Calculated properties

compound, case, method, remark, result
TaI₅ on Si-terminated TaSi₂(101̄2) with 3.9 preadsorbed N(CH₃)₂ per nm², 1.53 nm² cell, rev-vdW-DF2, this method missed its lab check on clean surfaces; an adsorbed state may be short-lived; it may split as it lands, adsorption energy (negative values indicate binding) -0.86 eV
clean Pt(111), "C atom (in CO; bonded to O, and to 2 Pt of the surface) of the adsorbed product of the step CoCp(CO)2 → Co(C5H5)(CO)* + CO*, coverage 0.94 per nm²", r2SCAN+rVV10, not fully relaxed in its magnetic state; the product may have lower forms, C–O bond length 1.17 angstrom; shortest C–Pt bond length to the surface 1.97 angstrom; longest C–Pt bond length to the surface 2.02 angstrom; height above the topmost non-hydrogen atom of the adsorbate-free surface 1.6 angstrom
amorphous In-Ga oxide (In:Ga = 3:1), "O atom (neighbours Ga at 1.86 Å (which has 4 O), Ga at 2.09 Å (6 O), In at 2.19 Å (6 O), In at 2.40 Å (6 O)), defect-free, quenched sample 6, rearranged to a lower form, 1 eV broadening, energy scale calibrated to ZnO's measured peak", r2SCAN with a full core hole, such values missed their lab check; a learned potential made the glass, position of the 5th of 6 absorption peaks at the O K edge 541.8 eV; position of the 6th of 6 absorption peaks at the O K edge 546.4 eV
P21/c Hf₀.₅Zr₀.₅O₂ with S substituting for 1.56% of the anions, "stress-free, one quasi-random Hf16Zr16O63S cell", r2SCAN, not checked against measurements, "smallest pseudocubic lattice constant 5.140 angstrom; pseudocubic lattice parameter bpc, with apc ≤ bpc ≤ cpc 5.240 angstrom; pseudocubic long-axis length 5.282 angstrom"